Computed values

With r2SCAN+rVV10, we obtain for Ni(111) deposited on SrF2(111) (fluorite type) an interfacial distance of 2.22 Å. Calculations on In(101) deposited on Ta2O5(111) (B-type pentoxide type) with r2SCAN+rVV10 yield an interfacial distance of 1.99 Å. Calculations on Co(0001) on TiO2-ended SrTiO3(001) (cubic perovskite structure) with r2SCAN+rVV10 yield an interfacial distance of 1.86 Å. Calculations on Pd(111) deposited on CaSnO3(001) (orthorhombic perovskite type) with r2SCAN+rVV10 yield an interfacial distance of 1.73 Å. Calculations on Nb(110) deposited on LiF(110) (rock salt type) with r2SCAN+rVV10 yield an interfacial distance of 2.44 Å. Calculations on Ru(0001) on C(111) (diamond structure) with r2SCAN+rVV10 yield an interfacial distance of 1.97 Å. Calculations on V(110) deposited on AlF3(11−20) (rhombohedral trifluoride type) with r2SCAN+rVV10 yield an interfacial distance of 1.56 Å. With r2SCAN+rVV10, we obtain for Pd(001) deposited on Ga2O3(010) (β-gallia structure) an interfacial distance of 1.77 Å.